First-principles data

Within r²SCAN, V_Ta^0 (site 3 of 3) in Nb9Ta7 [Pm-3m] (supercell of 32 atoms, under niobium-rich conditions) is found to have an E_f of 2.41 eV. Within r²SCAN, Mg2La3Al7 [R-3m] is found to have a unit-cell edge length a of 5.775 Å and a unit cell dimension c of 27.47 Å. Within GGA-PBEsol, Mg_Cu^0 (site 2 of 2) in AlCu6Mg [P-6m2] (24-atom simulation cell) is found to have a density of states within about 0.4 eV of the Fermi energy of 0.306 states/eV per atom. Within GGA-PBEsol, Hf substituting for Sc (site 3 of 3) in Sc2Se3 [R-3] (1 in 16) (remark: doubtful: the k-mesh, or the interpolation on it, may be too coarse) is found to have a cell spin magnetic moment of 0.444 μ_B and a highest spin moment of any atom of 0.052 μ_B. Within HSE, Bi_Sb (site 2 of 4) in Al4CdSb4S [Cm] (1 of 12 replaced) is found to have a substitutional energy of 0.54 eV. Within r²SCAN, a neutral S-on-Te antisite (site 1 of 2) in Y8As3Te4S [R-3m] (32-atom cell, from the pure elements) is found to have an E_f of -0.77 eV. V_Hg^0 (site 2 of 2) in Hg3CdS2Te2 [Amm2] (32-atom simulation cell) was studied in GGA-PBEsol, where its average nearest-neighbor outward relaxation at the defect site equals -0.319 Å and its greatest distance moved by any host atom equals 0.581 Å. Ga_Mo^0 in GaPtMo6 [Pm-3] (32-atom simulation cell) was studied in HSE, where its density of states within about 0.4 eV of the Fermi energy equals 0.518 states/eV per atom. V_Si^0 (next to 4 Mo, 2 Si and 4 Ta) in Mo2WTa2Si3 [C2/c] (32-atom simulation cell) was studied in GGA-PBEsol, where its density of states within about 0.4 eV of the Fermi energy equals 0.545 states/eV per atom. Within HSE, a film, in (100) orientation, of SnZn2Sc2 (ca. 10 Å thick, in the ordered crystal's own setting) is found to have an electron work function of 3.44 eV. The (11-20) surface of Sr2MgZn [R3m] (4.7 Å film) was studied in v2-sregTM, where its density of states within about 0.2 eV of the Fermi energy equals 1.086 states/eV per atom. Ti_Ta (site 2 of 2) in NbTaHfC3 [P4mm] (1 of 8 replaced) was studied in r2SCAN+D3(BJ)+SOC (remark: doubtful: it includes the strain energy of another functional's geometry), where its substitutional energy equals -0.84 eV. Within r²SCAN, Lu_Nb in AuNb3 [Pm-3n] (1 of 24 replaced) is found to have a density of states within about 0.4 eV of the Fermi energy of 1.069 states/eV per atom. Within r²SCAN, Sn3Pb3S2Se4 [P-3m1] is found to have a cell volume per atom of 27.4 A^3/atom. V_P^0 (site 6 of 6) in Ga2In2P3As [Pm] (relative to the pure elements, supercell of 32 atoms) was studied in TM (remark: doubtful: it includes the strain energy of another functional's geometry), where its E_f equals 2.26 eV. Within MACE-MPA-0 (machine-learned potential), GaIn4P4As [Imm2] is found to have a cell volume per atom of 26.0 A^3/atom. P_Ga (site 2 of 2) in Ga4CaO7 [C2/c] (1 of 8 replaced) was studied in HSE, where its unit-cell edge length a equals 13.90 Å, its b lattice parameter equals 9.135 Å, its unit cell dimension c equals 5.471 Å, its doped-site bond distance d_avg, averaged over the 4 nearest neighbours equals 1.840 Å and its relative change in volume per atom equals 0.425 %. Cu_Ge (next to 1 Al, 3 Mg and 3 Y) in AlYMgGe2 [P3m1] (1 of 12 replaced) was studied in r²SCAN, where its unit-cell edge length a equals 4.228 Å, its unit cell dimension c equals 6.988 Å, its doped-site bond distance d_avg, averaged over the 7 nearest neighbours equals 2.726 Å and its relative change in volume per atom equals -0.526 %. Re_Mn (site 1 of 2) in MnZnSiO5 [P-1] (1 of 4 replaced) was studied in HSE (remark: not the ground state), where its computed electronic gap between occupied and empty levels equals 0.820 eV, its cell spin magnetic moment equals 12 μ_B and its highest spin moment of any atom equals 3.468 μ_B. The (11-20) surface of KScS2 [R-3m] (3.8 Å film) was studied in HSE, where its surface formation energy equals 0.38 J/m2. A neutral Sc-on-Y antisite (site 2 of 2) in Y2Sc3InN6 [Pmm2] (24-atom cell) was studied in r²SCAN, where its average nearest-neighbor outward relaxation at the defect site equals -0.066 Å and its greatest distance moved by any host atom equals 0.077 Å. A vanadium-on-Zr substitution in Ir6ZrHf [P4/mmm] (1 of 4 replaced) was studied in r2SCAN+SOC, where its density of states within about 0.4 eV of the Fermi energy equals 0.649 states/eV per atom. Within WC, pyrite-type SiN2(0 0 1) surface (6.7 Å thick film) is found to have an ionization potential (IP) of 5.82 eV. Within HSE, Pb substituting for Sn in Ag2ZnSnS4 [I-42m] (1 in 4) is found to have a unit-cell edge length a of 5.536 Å, a unit cell dimension c of 12.22 Å, a doped-site bond distance d_avg, averaged over the 4 nearest neighbours of 2.509 Å and a relative change in volume per atom of 0.711 %.